r2SCAN gives In4Br3Cl (space group Cm) a mean distance from Br to its 5 nearest neighbours of 3.212 Å and a mean distance from Cl to its 5 nearest neighbours of 3.185 Å.